MnFe$_{3}$Ge$_{8}$ (C222, #21), +2% uniaxial strain parallel to [010]; LDA; longest distance from Ge to its first shell of neighbours 3.127 Å; mean transverse strain -0.418 %
ordered NiGe$_{0.125}$Si$_{0.875}$ (Pm, #6), (100) biaxial strain, ε = +1%; PBEsol; longest distance from Ge to its first shell of neighbours 2.740 Å; strain normal to the (100) plane -0.974 %
Ti$_{3}$MoSi$_{3}$Ge (Pm, #6), -3% uniaxial strain parallel to [100]; r2SCAN; longest distance from Ge to its first shell of neighbours 2.884 Å; mean transverse strain 0.697 %
ZrGeSiO$_{6}$ (P2, #3), P = 10 GPa; PBE; longest distance from Ge to its first shell of neighbours 1.722 Å; change in volume -10.47 %
Si$_{6}$C$_{5}$Ge (Cm, #8), P = 12 GPa; PBE; longest distance from Ge to its first shell of neighbours 2.226 Å; change in volume -6.096 %
CaLaPd$_{4}$Ge$_{4}$ (C2/m, #12), -1.5% uniaxial strain parallel to [010]; PBEsol; longest distance from Ge to its first shell of neighbours 2.544 Å; mean transverse strain 0.475 %
Mg2GeSiN4 (Pc), -1.5% uniaxial strain along [001]; PBE; longest distance from Ge to its first shell of neighbours 1.883 Å; mean transverse strain 0.398 %
ordered Sn$_{0.5}$Ge$_{0.5}$N (Ima2, #46), (001) biaxial strain, ε = +1%; PBE; longest distance from Ge to its first shell of neighbours 1.939 Å; strain normal to the (001) plane -0.393 %
Y$_{2}$GeSnO$_{7}$ (Cm, #8), (010) biaxial strain, ε = -1.5%; PBE; longest distance from Ge to its first shell of neighbours 1.818 Å; strain normal to the (010) plane 1.757 %
GeSi3O8 (P2/m), -2% biaxial strain in the (010) plane; PBEsol; longest distance from Ge to its first shell of neighbours 1.878 Å; strain normal to the (010) plane 1.187 %
HfGeO$_{4}$ (Cmmm, #65), +0.75% uniaxial strain parallel to [010]; PBE; longest distance from Ge to its first shell of neighbours 1.978 Å; mean transverse strain -0.044 %
ordered Ge$_{0.5}$Si$_{1.5}$C$_{3}$ (Cm, #8), (001) biaxial strain, ε = +2%; PBE; longest distance from Ge to its first shell of neighbours 2.435 Å; strain normal to the (001) plane -1.177 %
Si$_{2}$GeO$_{6}$ (C222, #21), (001) biaxial strain, ε = -1%; r2SCAN; longest distance from Ge to its first shell of neighbours 1.725 Å; strain normal to the (001) plane 1.220 %
ordered SnGe$_{0.5}$Si$_{1.5}$N$_{4}$ (Pm, #6), (001) biaxial strain, ε = -1%; PBEsol; longest distance from Ge to its first shell of neighbours 1.840 Å; strain normal to the (001) plane 0.768 %
PdNi3GeSi3 (Pm), +2% biaxial strain in the (100) plane; r2SCAN; longest distance from Ge to its first shell of neighbours 2.734 Å; strain normal to the (100) plane -1.625 %
Ge$_{3}$Si$_{11}$ (Imm2, #44), P = 1.5 GPa; PBEsol; longest distance from Ge to its first shell of neighbours 2.378 Å; change in volume -1.619 %
Cu$_{2}$GeTe$_{3}$ (Imm2, #44), (100) biaxial strain, ε = +1%; PBEsol; longest distance from Ge to its first shell of neighbours 2.707 Å; strain normal to the (100) plane -0.951 %
Ta$_{2}$Si$_{2}$CGe$_{3}$ (Cmm2, #35); LDA (remark: doubtful: the cell's symmetry or starting geometry may have kept it from a lower structure); longest distance from Ge to its first shell of neighbours 3.016 Å
α-GeS; rev-vdW-DF2; longest distance from Ge to its first shell of neighbours 2.467 Å
PdNi$_{3}$Ge$_{4}$ (Pm, #6), -2% uniaxial strain parallel to [100]; PBEsol; longest distance from Ge to its first shell of neighbours 2.807 Å; mean transverse strain 0.773 %
CoNiGeSi (Pmn2$_{1}$, #31), +1.2% uniaxial strain parallel to [010]; LDA; longest distance from Ge to its first shell of neighbours 2.690 Å; mean transverse strain -0.563 %
ordered GeS$_{0.25}$Se$_{0.5}$Te$_{0.25}$ (Pm, #6), (001) biaxial strain, ε = -1%; rev-vdW-DF2; longest distance from Ge to its first shell of neighbours 2.843 Å; strain normal to the (001) plane 0.469 %
ordered TiSi$_{0.5}$Ge$_{0.5}$ (C2/m, #12), (010) biaxial strain, ε = -1.2%; PBEsol; longest distance from Ge to its first shell of neighbours 3.022 Å; strain normal to the (010) plane 1.159 %
GeZrO4 (Cmmm); PBEsol; longest distance from Ge to its first shell of neighbours 1.961 Å
ordered Sn$_{0.5}$Ge$_{0.25}$Si$_{0.25}$O$_{2}$ (P2/m, #10), (001) biaxial strain, ε = -2%; PBEsol; longest distance from Ge to its first shell of neighbours 1.906 Å; strain normal to the (001) plane 2.378 %
Ge$_{2}$InSbTe$_{5}$ (Cm, #8), (100) biaxial strain, ε = +4.5%; PBE; longest distance from Ge to its first shell of neighbours 3.551 Å
ZrGeTe$_{4}$ (Cmc2$_{1}$, #36), -3.6% uniaxial strain parallel to [001]; r²SCAN+D3(BJ); longest distance from Ge to its first shell of neighbours 2.827 Å; mean transverse strain 1.144 %
NaGe$_{2}$N$_{3}$ (Cmc2$_{1}$, #36); PBE; longest distance from Ge to its first shell of neighbours 1.898 Å
Ge$_{8}$Si$_{7}$C (Cm, #8), P = 6 GPa; LDA; longest distance from Ge to its first shell of neighbours 2.401 Å; change in volume -5.690 %
IrPtGe$_{2}$ (Pmc2$_{1}$, #26), (010) biaxial strain, ε = -3.6%; PBE; longest distance from Ge to its first shell of neighbours 2.922 Å; strain normal to the (010) plane 4.163 %
SnGeSi6 (Pm), +0.75% uniaxial strain along [010]; PBEsol; longest distance from Ge to its first shell of neighbours 2.566 Å; mean transverse strain -0.177 %
PdPt$_{3}$SiGe$_{3}$ (Pm, #6), (001) biaxial strain, ε = -1%; r2SCAN; longest distance from Ge to its first shell of neighbours 2.979 Å; strain normal to the (001) plane 1.113 %